Computed values

PET-OMat-S (machine-learned potential) predicts that CuAlSiSe₄ (I-4, no. 82) (ε_biax = +1.5% in the (001) plane) has a lowest Γ-point phonon frequency excluding acoustic modes (imaginary reported as negative) of 70.49 1/cm.
PBE gives the tin oxide SnO₂ (P4₂/nmc, no. 137) (at 2 GPa) a lowest Γ-point phonon frequency excluding acoustic modes (imaginary reported as negative) of 11.49 1/cm.
PET-MAD-S 1.6 (machine-learned potential) gives the barium magnesium zirconium antimonide Ba₃Mg₂Zr₃Sb₁₀ (Amm2, no. 38) a lowest Γ-point phonon frequency excluding acoustic modes (imaginary reported as negative) of -28.12 1/cm.
PBEsol predicts that a freestanding sheet of platinum sulfide PtS₂ has a lowest Γ-point phonon frequency excluding acoustic modes (imaginary reported as negative) of 298.4 1/cm.